DFT results

With r2SCAN meta-GGA, we obtain for NbSiO4 (I41/amd) (at 300 K) a lattice thermal conductivity (κ_l) along [100] of 18 W/(m·K), a κ_L,b of 18 W/(m·K) and a κ_L along c of 28 W/(m·K).
With r2SCAN meta-GGA, we obtain for xenotime thulium orthophosphate a u_rms,∥c(Tm, 298 K) of 0.051 angstrom, a √⟨u_⊥c²⟩ of Tm at 298 K of 0.062 angstrom, a u_rms,∥c(P, 298 K) of 0.048 angstrom, a √⟨u_⊥c²⟩ of P at 298 K of 0.061 angstrom, a u_rms,∥c(O, 298 K) of 0.067 angstrom and a √⟨u_⊥c²⟩ of O at 298 K of 0.083 angstrom.
Calculations on p-type carriers in GaCuSr₂O₃S (P4/nmm) with HSE06 + SOC yield a maximum PF/τ at 300 K of 10 ×10¹⁰ W/(m K² s), a maximum PF/τ at 600 K of 17 ×10¹⁰ W/(m K² s) and a maximum PF/τ at 900 K of 23 ×10¹⁰ W/(m K² s).
Calculations on PdAl2 (Fm-3m) with r2SCAN meta-GGA yield an rms atomic displacement of palladium per Cartesian direction at 298 K of 0.084 angstrom and an rms atomic displacement of aluminum per Cartesian direction at 298 K of 0.090 angstrom.
Calculations on IrCu₂O₅ (C2/c) with r2SCAN meta-GGA yield an rms atomic displacement of copper per Cartesian direction at 298 K of 0.072 angstrom, an rms atomic displacement of iridium per Cartesian direction at 298 K of 0.059 angstrom and an rms atomic displacement of oxygen per Cartesian direction at 298 K of 0.081 angstrom.
With r2SCAN meta-GGA, we obtain for Ta2Co2AlSb (I-42d) (remark: signs depend on the cell's orientation) a piezoelectric coefficient d14 of 7.0 pC/N and a piezoelectric coefficient d36 of 6.9 pC/N.
With r2SCAN+rVV10 and r2SCAN, we obtain for ScBiS₂ (P1) (remark: signs depend on the cell's orientation) an e11 of -0.07 C m⁻², an e12 of 0.09 C m⁻², an e13 of 0.04 C m⁻², an e14 of -0.20 C m⁻², an e15 of 0.48 C m⁻² and an e16 of 0.02 C m⁻².
With r2SCAN meta-GGA, we obtain for sillenite-type bismuth silicon oxide (remark: signs depend on the cell's orientation) an e14 of -0.70 C m⁻². In the lab, Bi12SiO20 (I23) shows a piezoelectric coefficient e14 of 1 C/m² (cubic, single crystal).
Calculations on low-temperature 2H-barium manganese trioxide (at 300 K) with r2SCAN+U yield a lattice contribution to the thermal conductivity along a within one grain of size 100 nm of 1.9 W/(m·K), a lattice thermal conductivity along the b axis within a single 100 nm grain of 1.9 W/(m·K) and an intragrain lattice thermal conductivity along c for a grain size of 100 nm of 26 W/(m·K).
Calculations on MoInMg₂O₆ (P1) with r2SCAN+U yield a barrier height for polarisation switching, upper bound of 92.8 meV atom⁻¹.
With HSE06 + SOC, we obtain for electrons in LiYCu2P2 (P-3m1) a maximum PF/τ at 300 K of 3.2 ×10¹⁰ W/(m K² s), a maximum PF/τ at 600 K of 11 ×10¹⁰ W/(m K² s) and a maximum PF/τ at 900 K of 22 ×10¹⁰ W/(m K² s).
Calculations on CuErBaS₃ (Cmcm) with r2SCAN meta-GGA (remark: 4f levels left out) yield an E above hull of 0.0 meV atom⁻¹ and a ρ of 5.65 g cm⁻³.
Calculations on MnGdCsSe₃ (Cmcm) (at 600 K) with r2SCAN+rVV10 yield a median heat-carrier MFP of 5.7 nm, a median v_g of heat-carrying phonons of 1.5 km/s and a median τ of heat-carrying phonons of 4.2 ps.
Calculations on p-type carriers in GaCd₂CuS₄ (Cm) with HSE06 + SOC yield a Seebeck coefficient (1e+18 cm⁻³ doping, 300 K) of 562 uV/K, a Seebeck coefficient (1e+19 cm⁻³ doping, 300 K) of 366 uV/K, a Seebeck coefficient (1e+20 cm⁻³ doping, 300 K) of 183 uV/K and a Seebeck coefficient (1e+21 cm⁻³ doping, 300 K) of 59 uV/K.
With r2SCAN meta-GGA, we obtain for CuInAl4Se8 (C2) (at 600 K) a 50% quantile of the κ_L-weighted phonon frequency distribution of 33 1/cm and a 90% quantile of the κ_L-weighted phonon frequency distribution of 56 1/cm.
With r2SCAN meta-GGA, we obtain for Bi₂CoHf₆ (P6̄2m) an ω_p of 3.3 eV, a root-mean-square Fermi velocity of 0.40 ×10⁶ m/s, a logarithmic average phonon frequency ω_log of 9.2 meV, a ħω̄_2 of 12 meV, an electron-phonon coupling constant λ times mean square phonon energy of 88 meV² and a phonon energy at which the cumulative electron-phonon coupling λ(ω) reaches half its total of 8.1 meV.